Al6P3AsSb2 in Pm
functional: SevenNet-0 (machine-learned potential)
bulk modulus: 69 GPa

Cd2AsI, atomically thin sheet, at the lattice parameters of Cd2AsBr
functional: GGA-PBEsol
theoretical smallest direct gap: 0.201 eV

SnTiS4 in Imma, uniaxial ε_[100] = +2%, ε⊥ = 0
functional: GGA-PBE
mean distance to the nearest neighbour: 2.490 Å
shortest distance from Ti to its first shell of neighbours: 2.456 Å
longest distance from Ti to its first shell of neighbours: 2.496 Å

Mo3W2N5 in P-6m2
functional: GGA-PBE
theoretical band gap: 0.00 eV

Al2Sc3N5 in C2/m, +3% equibiaxial strain in (100)
functional: GGA-PBEsol
remark: doubtful: two programs disagree under PBEsol
energy relative to the unstrained cell: 25.33 meV/atom

Ba2FeNbO6 in P4/mmm
functional: SevenNet-l3i5 (machine-learned potential)
bulk modulus: 140 GPa

CuAu-ordered Ga2PAs, at the lattice parameters of Al2PAs
functional: r²SCAN
theoretical smallest direct gap: 1.500 eV
experiment: GaP0.5As0.5 (alloy, F-43m): smallest direct gap 2.04 eV (polycrystal, 1e+17 carriers per cm³, 300 K, electroreflectance)

bcc metallic silver
functional: r2SCAN+D3(BJ)
remark: doubtful
density of states within about 0.2 eV of the Fermi level: 0.269 states/eV per atom

SnCSi6 in R3m
functional: SCAN
remark: doubtful
density of states within about 0.2 eV of the Fermi level: 0.057 states/eV per atom

WNb in Pm-3m
functional: GGA-PBEsol
remark: doubtful: it includes the strain energy of another functional's geometry
energy relative to the Cmmm order: 9.103 meV/atom

cubic aluminium nitride in F-43m
functional: r2SCAN+D3(BJ)
remark: doubtful
hole mass (harmonic mean over directions): 0.689 m_e

Nb3W4Ta in Cmmm, applied [001]–[010] shear of +2.25%
functional: PET-OMat-S (machine-learned potential)
energy relative to the unstrained cell: 2.286 meV/atom
shear stress: 1.902 GPa

PdPt3Ge2Si2 in Pm, +0.8% [001] uniaxial strain
functional: GGA-PBEsol
volume: 15.5 Å³ per atom

TiW4 in R-3m
functional: SCAN
remark: doubtful: it includes the strain energy of another functional's geometry
energy of formation: -0.09 eV per atom

calcite CaCO3 in R-3c, +0.8% biaxial strain in the (0001) plane
functional: GGA-PBEsol
theoretical band gap: 5.00 eV

monoclinic bismuth trioxide
functional: MACE-MPA-0 (machine-learned potential)
energy of formation: -1.39 eV per atom
experiment: formation enthalpy -574 kJ/mol (monoclinic, 298 K)

hafnium(IV) sulfide, atomically thin sheet
functional: r²SCAN
mean in-plane Young's modulus of the sheet: 85.70 N/m

ScAlP2 in P3m1
functional: PET-OMAD-S (machine-learned potential)
energy of formation: -0.70 eV per atom

GaBP2 in P-4m2, at 1.5 GPa
functional: GGA-PBE
volume: 15.7 Å³ per atom

fluorite hafnium dioxide
functional: r²SCAN
remark: doubtful
mean distance to the nearest neighbour: 2.180 Å
lattice constant a: 5.034 Å
mean distance from the Hf site to its 8 nearest neighbours: 2.180 Å
experiment: a = 5.1 Å (CaF2 type (C1))

alpha-moly disilicide in I4/mmm
functional: GGA-PBE
lattice constant a: 3.216 Å
lattice constant c: 7.869 Å
density: 6.208 g/cm³
mean distance to the nearest neighbour: 2.603 Å
shortest distance from Mo to its first shell of neighbours: 2.618 Å
longest distance from Mo to its first shell of neighbours: 2.637 Å
experiment: a = 3.2, c = 7.86 Å (C11b), density 6.24 g/cm³ (tetragonal, X-ray density)

W2HfN3 in P2/m, under an applied pressure of 10 GPa
functional: r²SCAN
density of states within about 0.4 eV of the Fermi level: 0.507 states/eV per atom

SnVHf2Se8 in P-3m1, applied [11-20]–[1-100] shear of +1.5%
functional: PBE+D3(BJ)
mean distance to the nearest neighbour: 2.633 Å
shortest distance from Hf to its first shell of neighbours: 2.654 Å
longest distance from Hf to its first shell of neighbours: 2.667 Å

CoFeB in Cm
functional: MACE-MPA-0 (machine-learned potential)
remark: without LO-TO splitting
top optical phonon: 536 cm⁻¹

GaAl5N6 in P31m, -4.5% [0001] uniaxial strain
functional: GGA-PBEsol
volume: 10.4 Å³ per atom

LiBSe2 in P3m1
functional: LDA
remark: without LO-TO splitting
top optical phonon: 790 cm⁻¹

Ga3InP4 in R3m
functional: revTPSS
theoretical band gap: 1.01 eV

Ti2CaBaO6 in P4/mmm, +3% equibiaxial strain in (110)
functional: rigid-ion Morse (force field)
volume: 12.6 Å³ per atom

Sn7C in P-43m, -4.5% equibiaxial strain in (001)
functional: GGA-PBEsol
density of states within about 0.2 eV of the Fermi level: 0.347 states/eV per atom
energy relative to the unstrained cell: 18.69 meV/atom
mean in-plane stress, positive in tension: -2.320 GPa

AuGaO2 in P4/mmm
functional: vdW-DF2
remark: doubtful: it includes the strain energy of another functional's geometry
energy of formation: -0.47 eV per atom

Co7Ge2Si2 in P3m1
functional: AM05
density of states within about 0.4 eV of the Fermi level: 1.065 states/eV per atom
spin polarisation near the Fermi level: -15.11 %
largest spin moment on one atom: 0.637 μB

HfTi2BaO6 in R3
functional: PET-OMat-S (machine-learned potential)
bulk modulus: 140 GPa